First-principles data

tetragonal La₂Sn₂Sr(100) slab (P4/mbm, tetragonal), 13.5 Å thick by DFT (PBEsol) -> work function Φ 3.64 eV
tetragonal AgInZr₂(110) slab (P4/mmm, tetragonal), 6.6 Å thick by HSE06 hybrid DFT (remark: doubtful: it includes the strain energy of another functional's geometry) -> surface energy γ 1.44 J/m²
tetragonal GeMgMn(100) slab (P4/nmm, tetragonal), 5.7 Å thick by r2SCAN meta-GGA -> net magnetic moment μ 1.09 μ_B/atom
antifluorite Mg2Ge (Fm-3m), Cr substituting for Mg, 1 in 32 by PBEsol+DMFT -> long-time d-shell moment in the paramagnet (maximum over sites) 4.512 μB, largest instantaneous d-electron local moment 4.574 μB
hexagonal NbSe₈TiW₂ (P6̄m2, hexagonal) by r2SCAN+rVV10 -> E_f -0.83 eV per atom
tetragonal CoFeNiPt(100) slab (I4̄m2, tetragonal), 5.5 Å thick by HISS -> largest atomic spin magnetic moment 3.454 μB
orthorhombic MgPb₄S₅ (Immm, orthorhombic), neutral vacant lead site (site 2 of 2), cell size N_atoms = 30 by TM -> theoretical largest eigenvalue gap in the neighborhood of the Fermi level 0.837 eV, theoretical highest occupied to lowest unoccupied eigenvalue gap 0.000 eV
Ti8V3CrIr4 (Pm-3m) by DFT (PBEsol) -> ρ 9.865 g/cm^3, mean nearest-neighbor separation 2.634 Å, length of lattice vector a 6.112 Å, mean interatomic distance between chromium and its 8 nearest neighbouring atoms 2.622 Å, mean interatomic distance between vanadium and its 8 nearest neighbouring atoms 2.655 Å